First-principles data

Task: estimate the r2SCAN meta-GGA result for interstitial Mn in hexagonal La2O3 (P-3m1).
Answer: Bader charge of the Mn atom in charge state +5 1.92 e, Bader charge of the Mn atom in charge state +4 1.86 e, Bader charge of the Mn atom in charge state +3 1.66 e, Bader charge of the Mn atom in charge state +2 1.36 e, Bader charge of the Mn atom in charge state +1 0.92 e and Bader charge of the Mn atom in charge state -1 0.12 e

Task: estimate the r2SCAN meta-GGA result for Mn at the In position in ordered In₀.₅Al₀.₅P (P4̄m2, tetragonal).
Answer: Bader charge of the Mn atom in charge state +1 1.01 e, Bader charge of the Mn atom in charge state 0 1.03 e and Bader charge of the Mn atom in charge state -1 1.02 e

Q: What does r2SCAN meta-GGA give for interstitial Mn in zinc-blende AlAs (F-43m)?
A: The Bader charge of the Mn atom in charge state +2 is 0.88 e, the Bader charge of the Mn atom in charge state +1 is 0.53 e and the Bader charge of the Mn atom in charge state 0 is 0.41 e.

Q: What does r2SCAN meta-GGA give for Mn at the Al position in ordered Ga₀.₂₅Al₀.₇₅P (P4̄3m, cubic) (an ordered alloy)?
A: The Bader charge of the Mn atom in charge state +1 is 0.99 e, the Bader charge of the Mn atom in charge state 0 is 1.02 e and the Bader charge of the Mn atom in charge state -1 is 1.01 e.